Computed values

HgTe (F-43m) (temperature: 300) was studied in Boltzmann equation in PET-MAD, on a structure that the potential relaxed and DFT didn't, where its relative coherence contribution to the lattice thermal conductivity at 300 K (BTE, machine-learned potential) equals 5.83 %, its 4ph share of the total scattering rate of heat-carrying phonons at 300 K (phonon BTE with an ML potential) equals 67.2 %, its cutoff MFP giving half of the total lattice thermal conductivity at 300 K by the BTE with a machine-learned force field equals 98.7 nm, its lattice thermal conductivity κa at 300 K (Boltzmann transport, ML potential) equals 1.40 W/m-K, its lattice thermal conductivity κb at 300 K from BTE calculations with an ML potential equals 1.40 W/m-K and its MLIP-based BTE lattice thermal conductivity along c at 300 K equals 1.40 W/m-K. In the lab, it shows a thermal conductivity of 2 W/(m K) (sphalerite, 300 K) and a thermal conductivity of 2 W/(m K) (298 K, undoped). RhCa (Cmcm, no. 63) was studied in r2SCAN (remark: the magnetic order is undecided), where its total magnetic moment per atom equals 0.12 μ_B/atom.